Computed values

Crystal & System & Theory & Contact hyperfine coupling to the lithium-7 nucleus [MHz] & Axial component b of the ⁷Li hyperfine tensor (A∥ = A_iso + 2b) [MHz] & ⁷Li quadrupolar coupling constant CQ [MHz] & Voronoi spin population of the atom [electrons] \\
\hline
monoclinic gallium oxide & beryllium substitutional on gallium neighboring a lithium substitutional on gallium, charge -2, spin 1/2, on the Ga site with 4 O at a mean 1.84 Å and the Ga site with 6 O at a mean 2.00 Å, about C1 symmetry, nucleus: Li with 6 O at 1.97 to 2.29 Å, part of the defect, 2.26 Å from the atom with the most spin & PBEsol on HSE06 geometries & -0.87 & 1.37 & -0.08 & -0.003 \\